Simulation summary

* rearranged form of bare C54-TiSi2(001), after adsorbing 7.7 Cl per nm², removal of one surface atom as TiCl4(g), 1.57 nm² cell: RPBE//r2SCAN+rVV10 (remark: not checked against measurements; a rebuilt layer, which a real surface needn't reach; an upper bound) ΔE_removal at the most favorable site found, with any ligands drawn from the surface -1.36 eV
* anatase TiO2(101) with 1.7 HF per nm² adsorbed on the clean surface, removal of one surface atom as H2O(g), A = 1.16 nm² per surface cell: HSE06//r2SCAN+rVV10 (remark: not checked against measurements; an upper bound) ΔE_removal at the most favorable site found, with any ligands drawn from the surface 1.49 eV